With MACE-MPA-0 (machine-learned potential), we obtain for La8 O4 S7 Se1 (No. 1) a bulk modulus B_0 of 72 GPa. Calculations on W2MoSi6 (Fmmm) with SevenNet-0 (machine-learned potential) yield a bulk modulus B_0 of 215 GPa. Calculations on Cd2 Hg1 S3 (No. 156) with r²SCAN yield a bulk modulus B_0 of 60 GPa. Calculations on Au2 Ga1 Tl3 (No. 42) with PET-OMAD-S (machine-learned potential) yield a bulk modulus B_0 of 49 GPa. Calculations on Pt3Au2Cu (C2/m) with MACE-MPA-0 (machine-learned potential) yield a bulk modulus B_0 of 195 GPa. With PET-OMAD-S (machine-learned potential), we obtain for ordered IrAl0.25Ga0.75 (No. 229) a bulk modulus B_0 of 223 GPa. Calculations on zinc blende CdSe with r²SCAN+D3(BJ) yield a bulk modulus B_0 of 54 GPa. When CdSe (P63mc) is measured, the bulk modulus is 53.2 GPa (ultrasonics). Calculations on ordered MoSSe0.75Te0.25 (No. 6) with rev-vdW-DF2 yield a bulk modulus B_0 of 52 GPa. With PET-OMAD-S (machine-learned potential), we obtain for AlGa3As4 (Pm-3m) a bulk modulus B_0 of 76 GPa. With GGA-PBE, we obtain for Ga3 Te4 (No. 227) a bulk modulus B_0 of 43 GPa. With PET-OMat-S (machine-learned potential), we obtain for ordered In6P3As1.5Sb0.5Bi (No. 1) a bulk modulus B_0 of 45 GPa. Calculations on O8 Ta2 Ti1 V1 (No. 10) with PET-OMat-S (machine-learned potential) yield a bulk modulus B_0 of 179 GPa. Calculations on tetragonal AgInSe2 with r²SCAN+rVV10 yield a bulk modulus B_0 of 54 GPa. As measured, it has a bulk modulus of 42 GPa (chalcopyrite). With SevenNet-l3i5 (machine-learned potential), we obtain for O1 S3 Zr2 (No. 26) a bulk modulus B_0 of 116 GPa. Calculations on Cu1 S2 Zn1 (No. 156) with GGA-PBE yield a bulk modulus B_0 of 75 GPa. With PET-OMAD-S (machine-learned potential), we obtain for Cd1 Mg1 S3 Zn1 (No. 20) a bulk modulus B_0 of 63 GPa. With GGA-PBE, we obtain for ordered Sc0.5In0.25Ga0.25N (No. 139) a bulk modulus B_0 of 185 GPa. With MACE-MPA-0 (machine-learned potential), we obtain for Mo4 Nb3 (No. 12) a bulk modulus B_0 of 263 GPa. With GGA-PBEsol, we obtain for ordered ScAl0.5Ga0.5O3 (No. 146) a bulk modulus B_0 of 189 GPa. With MACE-MPA-0 (machine-learned potential), we obtain for KAgSiO3 (C2/c) a bulk modulus B_0 of 37 GPa. With MACE-MPA-0 (machine-learned potential), we obtain for Ge3 Nb1 Si3 Ta2 (No. 5) a bulk modulus B_0 of 211 GPa. Calculations on S1 Se3 Te2 Zn6 (No. 1) with GGA-PBEsol yield a bulk modulus B_0 of 67 GPa. With PET-OMAD-S (machine-learned potential), we obtain for ordered Ta0.75Nb0.25N (No. 5) a bulk modulus B_0 of 309 GPa. Calculations on In6AlP5As2 (R3m) with PET-OMAD-S (machine-learned potential) yield a bulk modulus B_0 of 63 GPa.